Within CHGNet 0.3.0 (machine-learned potential), AlGaP2 (P-4m2, No. 115) is found to have a highest zone-centre vibration of the computed cell of 293.2 cm⁻¹ and an energy of mixing from GaP and AlP in the F-43m structure of -4.901 meV/atom.

MgZnSe2 (P4/mmm, No. 123) was studied in PBE, where its highest zone-centre vibration of the computed cell equals 221.6 cm⁻¹ and its energy of mixing from MgSe and ZnSe in the Fm-3m structure equals 11.15 meV/atom.

Si3Ge (P-4m2, No. 115) was studied in PW91, where its highest zone-centre vibration of the computed cell equals 477.4 cm⁻¹ and its energy of mixing from Ge and Si in the Fd-3m structure equals 18.46 meV/atom.

Ni8MgMn3Sn4 (Pm-3m, No. 221) was studied in SevenNet-0 (machine-learned potential), where its highest zone-centre vibration of the computed cell equals 240.2 cm⁻¹ and its energy of mixing from Ni2MnSn and Ni2MgSn in the Fm-3m structure equals -5.737 meV/atom.

rock-salt lead(II) selenide was studied in PBEsol, where its highest zone-centre vibration of the computed cell equals 95.46 cm⁻¹.

Ge2Sc3SbSe4Te4 (C222) was studied in PET-OMat-S (machine-learned potential), where its highest zone-centre vibration of the computed cell equals 230.7 cm⁻¹.

InAlSb2 (P-4m2, No. 115) was studied in PBEsol, where its highest zone-centre vibration of the computed cell equals 308.4 cm⁻¹.

CSiO4 (P321, No. 150) was studied in SevenNet-l3i5 (machine-learned potential), where its highest zone-centre vibration of the computed cell equals 1308 cm⁻¹.

Tl3NSe2S (Cm, No. 8) was studied in PET-MAD-S 1.6 (machine-learned potential) (remark: doubtful: it relaxed to a cell whose proportions differ from the given one's by over 8%), where its highest zone-centre vibration of the computed cell equals 634.0 cm⁻¹ and its energy of mixing from Tl3NSe3 and Tl3NS3 in the R3m structure equals -0.945 meV/atom.

Within PBE, vacancy-ordered double perovskite potassium hexachlorohafnate is found to have a highest zone-centre vibration of the computed cell of 324.8 cm⁻¹.

AlGa3P4 (P-43m) was studied in r2SCAN, where its highest zone-centre vibration of the computed cell equals 433.1 cm⁻¹ and its energy of mixing from AlP and GaP in the F-43m structure equals 2.672 meV/atom.

NaPb2LaTi4O12 (P-42m, No. 111) was studied in PBE, where its highest zone-centre vibration of the computed cell equals 781.4 cm⁻¹ and its hole mass (harmonic mean over directions) equals 1.171 m_e.

Cs3SF (Pm-3m, No. 221) was studied in r2SCAN+D4, where its highest zone-centre vibration of the computed cell equals 248.0 cm⁻¹.

A 2D sheet of Ta3PtS8 was studied in PET-OMAD-S (machine-learned potential), where its highest zone-centre vibration of the computed cell equals 353.3 cm⁻¹.

Within PBEsol, cubic PbTiO3 (Pm-3m) is found to have a highest zone-centre vibration of the computed cell of 797.7 cm⁻¹.

Within PBE, Ba3SrZr4O12 (Im-3m, No. 229) is found to have a highest zone-centre vibration of the computed cell of 752.6 cm⁻¹.